Calculated properties

formula, space group, theory, result
Gd3Fe2Co9Ni4, P6/mmm, r2SCAN, ΔEf -0.12 eV per atom
EuCu3Fe4O12, Im-3, r2SCAN, maximum magnetic moment on an individual atom 6.25 μ_B; μ_0M_s 0.44 T; abs(P(EF)) 60 %; energy by which FM order is favored over the best competing order -12 meV per magnetic atom
chalcopyrite-type CuN₂P, -, the RPA on formation and cohesion (on PBEsol's orbitals), energy of formation from the elements within the RPA -0.16 eV per atom; RPA cohesive energy 4.22 eV per atom
rhombohedral yttrium copper selenide (YCu₃Se₃), R3̄, r2SCAN, net spin moment 0.00 Bohr magnetons per atom